Simulation summary

r2SCAN+rVV10 gives a surface C atom (bonded to 3 H, and to C of the adsorbate; 1.3 Å below the adsorbate-free surface's top heavy atom) beside reacted trifluoroacetylacetone (enol) (turned into C6H8F3O2 (with CH3 from the slab, on Si)) on TMS-functionalized α-cristobalite SiO$_{2}$(101) with 2.4 O-TMS and 2.4 OH per nm² (coverage 0.61 per nm²) (remark: one of several forms of this termination; other products may be lower) a bond length C-H of 1.09 Å and a bond length C-C (to the adsorbate) of 1.52 Å.

r2SCAN+rVV10 gives a C atom (in C4H10AlO; bonded to 3 H and Al) of reacted AlMe2(OiPr) (split into C4H10AlO (on Hf and O) and CH3 (on Hf)) on pristine (001) facet of m-HfO$_{2}$ (coverage 0.95 per nm²) (remark: the surface is metastable, as it has a lower form; other products may be lower) a bond length C-H of 1.09 Å, a bond length C-Al of 1.95 Å and a height above the adsorbate-free surface's top heavy atom of 2.9 Å.